Within r²SCAN+rVV10, the removal of one surface atom as H2O(g) on HCl-adsorbed bixbyite In<sub>2</sub>O<sub>3</sub>(111) (6.8 HCl/nm², initially bare) (1.78 nm² cell) (remark: not checked against measurements; a rebuilt layer, which a real surface needn't reach; an upper bound) is found to have an energy required for removal at the least strongly held site found, any ligands being taken from the surface of 1.38 eV. Within HSE06-D3(BJ)//r²SCAN+rVV10, the reaction O-H* + O-Mn(EtCp)* → (O)2Mn* + EtCpH (later ligand exchange; following O-H* + Mn(EtCp)2 → O-Mn(EtCp)* + EtCpH; the grafted Mn is bonded to one O and one OH of the surface) on OH-covered a-SiO<sub>2</sub> with 4.1 OH nm⁻² (1.45 nm² cell) (remark: r2SCAN+rVV10 missed its lab check on barriers; one patch of a glass that a learned potential made; the reference surface isn't in its lowest form) is found to have an E<sub>a</sub> from the start of the path of 0.43 eV, an activation energy of the reverse reaction starting from the adsorbed products of 0.60 eV and an overall energy barrier including desorption (largest rise from any state to a later one) of 1.29 eV. CH<sub>3</sub>CH(CH<sub>3</sub>)OH* → CH<sub>3</sub>CH(CH<sub>3</sub>)O* + H* on Ru(0001) precovered with 9.8 CO/nm² (1.02 nm² cell) was studied in optB88-vdW//rev-vdW-DF2 (remark: the same calculation in rev-vdW-DF2 missed its lab check on clean surfaces' barriers; the barrier may be too high, as the path starts above the reactants' lowest state; any barrier to entering the layer is left out), where its apparent activation energy relative to the gas-phase reactant equals -0.10 eV. Al on Hf's site next to a vacancy of O in monoclinic HfO2 in P21/c (on the O site with 4 Hf neighbours at a mean 2.20 Å, net spin 0 μB at charge -1 and 1 μB at charge -2) was studied in HISS (remark: the pair isn't bound at some charges; the host also self-traps holes; such values missed their lab check), where its FWHM at 0 K of the luminescence from hole capture by a centre of charge -2 equals 0.50 eV.